DFT results

HSE06 on r2SCAN+rVV10 geometries gives an unsupported (101) nanosheet comprising 6 cationic layers of orthorhombic Pca21-Hf0.5Zr0.5O2 (spontaneous polarization along c, Hf/Zr/Hf/Zr plane sequence, 1 OH⁻/37 Å² added to the + face, 1 H⁺/37 Å² to the − face) (remark: not checked against measurements; sensitive to the arrangement of H) a vacuum level difference between the polar faces (positive minus negative) of 0.09 eV and an IP − IP_bare (each from the bulk valence band edge and averaged over both faces) of -0.78 eV. r2SCAN+rVV10 gives a free-standing (111) film of 2 cation layers cut from polar orthorhombic (Pca21) ZrO2 (polar axis c, with 4 H2O taken up on each face per 46 Å² cell) (remark: not checked against measurements; some molecules are loosely bound and turn easily; sensitive to the arrangement of H) a vacuum level difference between the polar faces (positive minus negative) of -0.30 eV and an IP − IP_bare (each from the bulk valence band edge and averaged over both faces) of -1.32 eV.